Computed values

PBEsol predicts that Ga-site Zn (site 1 of 4) in a sheet of In₂Ga₄SeS₅ (1/12 substitution) has an ionisation energy of 5.78 eV.
HSEsol gives an ultrathin sheet of Sb₂S₃ an ionisation energy of 6.55 eV.
PBE gives the (11-20) surface of Mg3ZnO4 (P3m1) (6.6 Å film) an ionisation energy of 5.50 eV.
PBE+D3(BJ) gives a (11-20) film of GaAlSbBi (about 9 Å thick (on the ordered crystal's own axes), with As for the outermost Bi) an ionisation energy of 4.72 eV.
r2SCAN gives the (100) surface of Ga3PSb2 (Imm2) (4.2 Å film) an ionisation energy of 5.25 eV.
PW91 predicts that a sheet of Ga2BiSbTe6 has an ionisation energy of 5.19 eV.
PBE+D3 gives an ultrathin sheet of tetragonal AgI (1-layer) an ionisation energy of 5.61 eV.
LDA gives an ultrathin sheet of Mo₃Se₂S₄ (#1) (1-layer) an ionisation energy of 5.91 eV.
LDA gives a (101̄0) slab of ordered Sn₀.₂₅Ge₀.₇₅ (#164) (hydrogen-terminated film, 14.4 Å thick) an ionisation energy of 3.95 eV.
r2SCAN gives an ultrathin sheet of Si₃H (Br substitution at the outermost H sites) an ionisation energy of 5.52 eV.
PBE gives a (112̄0) slab of ordered CdSe₀.₅Te₀.₅ (#156) (9.1 Å thick film) an ionisation energy of 5.59 eV.
HSEsol predicts that an ultrathin sheet of GeSb₂Se₂Te₂ (#160) (1-layer) (remark: doubtful) has an ionisation energy of 6.04 eV.